First-principles data

crystal, space group, theory, result
hexagonal C1 N6 Nb1 Ti6, #194, r2SCAN, formation enthalpy -1.73 eV/atom
hexagonal Ag3 Cd1 Ga2, #189, r2SCAN, incompressibility 85 GPa
monoclinic Ba1 N1 Na1 Nb2 O5, #8, r2SCAN, volume per atom 13.5 Å³/atom
triclinic Ba4 Sb4 Zr1, #2, r2SCAN, formation enthalpy -1.17 eV/atom
orthorhombic Hf1 O8 Pt2 Zn2, #58, HSE06, calculated direct gap E_g^dir 3.03 eV
cubic Ac2 O7 Pt2, #227, r2SCAN, density ρ 10.23 g/cm^3; cohesive energy per atom 5.52 eV/atom
cubic Co1 Ni1, #221, r2SCAN, formation enthalpy 0.13 eV/atom
hexagonal Ge1 Ta2 Te1, #187, r2SCAN+rVV10, net spin moment 0.00 μB per atom